{"formula": "orthorhombic Hf3BN2", "sg": "#71", "xc": "r2SCAN", "ρ [g/cm^3]": 12.88, "energy above the convex hull of competing phases [meV atom⁻¹]": 10, "cohesive energy of the solid [eV/atom]": 7.38, "density of states at the Fermi level [per eV per atom]": 0.21}
{"formula": "orthorhombic Sc3ZnGa3", "sg": "#63", "xc": "r2SCAN", "ρ [g/cm^3]": 5.14, "energy above the convex hull of competing phases [meV atom⁻¹]": 85, "cohesive energy of the solid [eV/atom]": 3.72, "density of states at the Fermi level [per eV per atom]": 0.69}